Simulation summary

crystal; symmetry; system; expt.; theory; result
orthorhombic Al2Ga2IrRe; F222, #22; -; -; DFT-r2SCAN; "theoretical density 11.15 g/cm^3; E_compound − E_competing phases 16 meV per atom; energy of cohesion 5.09 eV atom⁻¹"
Al2Cr2S5; P1; -; -; DFT-r2SCAN; "theoretical density 2.96 g/cm^3; energy of cohesion 4.28 eV atom⁻¹"
cubic CuOsZr2; Fm-3m, #225; -; -; DFT-r2SCAN; "theoretical density 10.36 g/cm^3; E_compound − E_competing phases 11 meV per atom; energy of cohesion 6.23 eV atom⁻¹; N(E_F) 0.58 per eV per atom"
Zn4Ni3Co2Se9; C2; -; -; DFT-r2SCAN; "theoretical density 5.43 g/cm^3; E_compound − E_competing phases 61 meV per atom; energy of cohesion 3.39 eV atom⁻¹"
MoSi2-type Ti2Pd; I4/mmm; -; -; DFT-r2SCAN; "theoretical density 7.03 g/cm^3; E_compound − E_competing phases -31 meV per atom; energy of cohesion 4.94 eV atom⁻¹; N(E_F) 0.58 per eV per atom"
rhombohedral TiPdS2; R-3m, #166; -; -; DFT-r2SCAN; "theoretical density 4.95 g/cm^3; E_compound − E_competing phases 94 meV per atom; energy of cohesion 4.73 eV atom⁻¹; N(E_F) 0.49 per eV per atom"
Ag(BF4)F; I-4; -; -; DFT-r2SCAN; "theoretical density 4.10 g/cm^3; E_compound − E_competing phases -40 meV per atom; energy of cohesion 4.24 eV atom⁻¹"
Sn; Cmce; no spin; "Sn (I41/amd): cohesive energy 3.12 eV per atom (0 K); Sn (white tin, I41/amd): density 7.3 g/cm³ (293 K)"; DFT-r2SCAN; "theoretical density 5.69 g/cm^3; energy of cohesion 3.15 eV atom⁻¹; N(E_F) 0.05 per eV per atom"
cubic ThBa2GeO6; Fm-3m, #225; -; -; DFT-r2SCAN; "theoretical density 7.53 g/cm^3; E_compound − E_competing phases 126 meV per atom; energy of cohesion 6.13 eV atom⁻¹"
monoclinic MnCoCsF6; C2/m, #12; -; -; r2SCAN+U; theoretical density 4.21 g/cm^3
NaSc2I6; P312; -; -; r2SCAN+rVV10; "theoretical density 4.39 g/cm^3; energy of cohesion 3.45 eV atom⁻¹"
K2Ti(BO3)2; R-3m; -; -; DFT-r2SCAN; "theoretical density 3.11 g/cm^3; E_compound − E_competing phases 3 meV per atom; energy of cohesion 5.97 eV atom⁻¹"
orthorhombic HgRbCs2F5; Amm2, #38; -; -; DFT-r2SCAN; "theoretical density 5.17 g/cm^3; energy of cohesion 3.26 eV atom⁻¹"
monoclinic Be2RbCsO3; C2/m, #12; -; -; r2SCAN+rVV10; "theoretical density 3.95 g/cm^3; E_compound − E_competing phases 33 meV per atom; energy of cohesion 4.85 eV atom⁻¹"
monoclinic Ta3UYbGe4; P21, #4; NSP calculation; -; DFT-r2SCAN; "theoretical density 12.51 g/cm^3; energy of cohesion 5.67 eV atom⁻¹; N(E_F) 1.077 per eV per atom"
rhombohedral BAsO3; R3, #146; -; -; DFT-r2SCAN; "theoretical density 2.29 g/cm^3; energy of cohesion 5.35 eV atom⁻¹"
hexagonal Li2S; P-62m, #189; -; Li2S (Fm-3m): density 1.66 g/cm³ (given as specific gravity), cohesive energy 3.59 eV per atom (heats of formation); DFT-r2SCAN; "theoretical density 1.78 g/cm^3; energy of cohesion 3.47 eV atom⁻¹"
cubic OsKO3; Fd-3m, #227; -; -; DFT-r2SCAN; "theoretical density 6.63 g/cm^3; energy of cohesion 4.92 eV atom⁻¹"
rhombohedral Ti3Na2Cl8; R-3m, #166; -; -; r2SCAN+U; "theoretical density 2.46 g/cm^3; E_compound − E_competing phases 4 meV per atom"
Li4Ni3GaGe2; R3m; -; -; DFT-r2SCAN; "theoretical density 5.78 g/cm^3; energy of cohesion 3.42 eV atom⁻¹; N(E_F) 0.401 per eV per atom"
orthorhombic CrRaSe3; Pnma, #62; -; -; DFT-PBEsol; "theoretical density 7.01 g/cm^3; N(E_F) 0.67 per eV per atom"
Hg2PdI6; P-1; -; -; optB86b-vdW; theoretical density 6.34 g/cm^3
tetragonal Fe2UP2; I4/mmm, #139; -; -; DFT-PBE; "theoretical density 10.06 g/cm^3; energy of cohesion 5.43 eV atom⁻¹; N(E_F) 1.23 per eV per atom"
rhombohedral NiCuLiF6; R3, #146; -; -; r2SCAN+U; theoretical density 4.17 g/cm^3
Co2Ga2Se2S3; C2; -; -; DFT-r2SCAN; "theoretical density 4.44 g/cm^3; E_compound − E_competing phases 31 meV per atom; energy of cohesion 3.84 eV atom⁻¹"
rhombohedral Ni9NbTi2; R-3m, #166; -; -; DFT-r2SCAN; "theoretical density 8.53 g/cm^3; E_compound − E_competing phases 14 meV per atom; energy of cohesion 5.20 eV atom⁻¹; N(E_F) 0.44 per eV per atom"
monoclinic FeLiBr4; P21/c, #14; -; -; r2SCAN+rVV10; "theoretical density 3.81 g/cm^3; E_compound − E_competing phases -2 meV per atom; energy of cohesion 3.11 eV atom⁻¹"
Mg2RuCd; Fm-3m; -; -; r2SCAN+rVV10; "theoretical density 6.51 g/cm^3; energy of cohesion 2.88 eV atom⁻¹; N(E_F) 0.437 per eV per atom"
orthorhombic ZnLu2BaO5; Pnma, #62; -; -; DFT-r2SCAN; "theoretical density 8.80 g/cm^3; E_compound − E_competing phases 7 meV per atom; energy of cohesion 6.07 eV atom⁻¹"
rhombohedral AcNaCs2I6; R-3, #148; -; -; r2SCAN+rVV10; "theoretical density 4.40 g/cm^3; E_compound − E_competing phases 51 meV per atom; energy of cohesion 3.25 eV atom⁻¹"
K4CuF6; I4/mmm; -; -; DFT-r2SCAN; "theoretical density 3.01 g/cm^3; E_compound − E_competing phases 24 meV per atom; energy of cohesion 3.81 eV atom⁻¹; N(E_F) 0.10 per eV per atom"
LiCaC2N; Cm; -; -; DFT-r2SCAN; "theoretical density 2.26 g/cm^3; energy of cohesion 5.29 eV atom⁻¹"